Computed values

According to ωB97M-V//ωB97X-D3(BJ), the gas-phase dissociation Zr(iPr)Cl3 → ZrCl3 + iPr (remark: not checked against measurements) has a bond dissociation energy at 0 K of 2.65 eV.

According to ωB97M-V//ωB97X-D3(BJ), the reaction SiH<sub>2</sub>(CO)(g) → SiH<sub>2</sub>(g) + CO(g) (remark: not checked against measurements) has a bond dissociation energy at 0 K of 0.95 eV.

At the CCSD(T)//ωB97X-D3(BJ) level, the gas-phase dissociation Ga(EtCp) → Ga + EtCp (remark: not checked against measurements) shows a bond dissociation energy at 0 K of 3.61 eV.

According to ωB97M-V//ωB97X-D3(BJ), the gas-phase dissociation ZnEt(SH) → Zn(SH) + C2H5 (remark: not checked against measurements) has a bond dissociation energy at 0 K of 2.88 eV.

According to r2SCAN-D4//ωB97X-D3(BJ), the gas-phase dissociation WO2(NMe2)2 → WO2(NMe2) + NMe2 (remark: not checked against measurements) has a bond dissociation energy at 0 K of 3.71 eV.

At the B2GP-PLYP-D3(BJ)//ωB97X-D3(BJ) level, cleavage of the MoH<sub>2</sub>F<sub>2</sub>–F bond in gas-phase MoH<sub>2</sub>F<sub>3</sub> (remark: not checked against measurements; a ground state's spin is unsure) shows a bond dissociation energy at 0 K of 4.34 eV.

At the r2SCAN-D4//ωB97X-D3(BJ) level, the reaction ZnCl(OCH<sub>2</sub>CF<sub>3</sub>)(g) → ZnCl(g) + OCH<sub>2</sub>CF<sub>3</sub>(g) (remark: not checked against measurements) shows a bond dissociation energy at 0 K of 3.55 eV.

According to r2SCAN-D4//ωB97X-D3(BJ), the gas-phase dissociation GeF4(NCMe) → GeF4 + MeCN (NCMe: acetonitrile) (remark: not checked against measurements) has a bond dissociation energy at 0 K of 0.36 eV.

At the ωB97M-V//ωB97X-D3(BJ) level, cleavage of the GeCl<sub>2</sub>I–I bond in gas-phase GeCl<sub>2</sub>I<sub>2</sub> (remark: not checked against measurements) shows a bond dissociation energy at 0 K of 2.33 eV.

According to CCSD(T)//ωB97X-D3(BJ), the gas-phase dissociation AcOEt → OAc + C2H5 (parent molecule: ethyl acetate) (remark: not checked against measurements) has a bond dissociation energy at 0 K of 3.82 eV.

According to ωB97M-V//ωB97X-D3(BJ), cleavage of the TeH–F bond in gas-phase TeHF (remark: not checked against measurements) has a bond dissociation energy at 0 K of 3.35 eV.

According to ωB97M-V//ωB97X-D3(BJ), cleavage of the SiCl<sub>2</sub>(O<sub>2</sub>CH)–Cl bond in gas-phase SiCl<sub>3</sub>(O<sub>2</sub>CH) (remark: not checked against measurements) has a bond dissociation energy at 0 K of 4.84 eV.

At the PBE0-D3(BJ)//ωB97X-D3(BJ) level, the gas-phase fragmentation of Mg(SH) into atomic magnesium and SH (remark: not checked against measurements) shows a bond dissociation energy at 0 K of 2.09 eV.

At the PBE0-D3(BJ)//ωB97X-D3(BJ) level, cleavage of the PtO–O bond in gas-phase PtO<sub>2</sub> (remark: not checked against measurements) shows a bond dissociation energy at 0 K of 4.47 eV.

At the r2SCAN-D4//ωB97X-D3(BJ) level, the gas-phase dissociation TaCl4(dmae) → TaCl4 + dmae (dmae: 2-dimethylaminoethoxo) (remark: not checked against measurements) shows a bond dissociation energy at 0 K of 4.64 eV.

According to ωB97M-V//ωB97X-D3(BJ), cleavage of the PbH<sub>2</sub>–H bond in gas-phase PbH<sub>3</sub> (remark: not checked against measurements) has a bond dissociation energy at 0 K of 1.37 eV.

At the B2GP-PLYP-D3(BJ)//ωB97X-D3(BJ) level, the gas-phase dissociation MnMe(CO)2 → Mn(CO)2 + CH3 (remark: not checked against measurements; spin-contaminated) shows a bond dissociation energy at 0 K of 1.77 eV.

At the r2SCAN-D4//ωB97X-D3(BJ) level, the gas-phase dissociation HfCl(OH)3 → HfCl(OH)2 + OH (remark: not checked against measurements) shows a bond dissociation energy at 0 K of 5.56 eV.

At the B2GP-PLYP-D3(BJ)//ωB97X-D3(BJ) level, cleavage of the AlCl(NH2)–Cl bond in gas-phase AlCl2(NH2) (remark: not checked against measurements) shows a bond dissociation energy at 0 K of 5.04 eV.

According to PBE0-D3(BJ)//ωB97X-D3(BJ), the gas-phase fragmentation of Rh(N<sub>2</sub>) into atomic rhodium and N<sub>2</sub> (remark: not checked against measurements; a ground state's spin is unsure; an atom's spin-orbit lowering may be too small) has a bond dissociation energy at 0 K of 0.88 eV.

According to ωB97M-V//ωB97X-D3(BJ), the gas-phase dissociation Sn(O)Me2 → Sn(O)Me + CH3 (remark: not checked against measurements) has a bond dissociation energy at 0 K of 2.31 eV.

According to B2GP-PLYP-D3(BJ)//ωB97X-D3(BJ), the gas-phase dissociation AuMe(C2H4) → AuMe + C2H4 (remark: not checked against measurements) has a bond dissociation energy at 0 K of 1.22 eV.

According to ωB97M-V//ωB97X-D3(BJ), the gas-phase dissociation AlCl(OMe) → AlCl + OCH3 (remark: not checked against measurements) has a bond dissociation energy at 0 K of 2.57 eV.

At the PBE0-D3(BJ)//ωB97X-D3(BJ) level, the gas-phase dissociation YCl3(OH2) → YCl3 + H2O (remark: not checked against measurements) shows a bond dissociation energy at 0 K of 1.15 eV.